Simulation summary

- W$_3$TiRh$_2$ (Fmm2): GGA-PBEsol mean atomic volume 15.5 A^3/atom
- strontium aluminum niobate (I4/m), +1.2% [110] uniaxial strain: r²SCAN (remark: doubtful) mean atomic volume 11.9 A^3/atom
- Ba$_2$ZnSeO$_6$ (Fm$\bar{3}$m), +2.4% (001) biaxial strain: B1WC mean atomic volume 12.6 A^3/atom
- In$_4$N$_3$As (P3m1), -3.6% [0001] uniaxial strain: GGA-PBEsol mean atomic volume 17.8 A^3/atom
- Sn$_4$SSe$_2$Te (C2/m): HSE mean atomic volume 27.7 A^3/atom
- TiPtS$_2$Se$_2$ (P$\bar{3}$m1): rVV10 mean atomic volume 21.2 A^3/atom
- Hf3NbCN3 (I4mm): GGA-PBEsol mean atomic volume 11.4 A^3/atom
- HfZrRu$_2$Sb$_2$ (P$\bar{4}$m2), +2.4% [110] uniaxial strain: optB88-vdW mean atomic volume 21.5 A^3/atom